With DFT-LDA, we obtain for RbK3ZnP2 (R3m) (remark: doubtful: it includes the strain energy of another functional's geometry) a ΔH_mix relative to K₄ZnP₂ (R-3m) and Rb₄ZnP₂ (R-3m) of 2.449 meV/atom.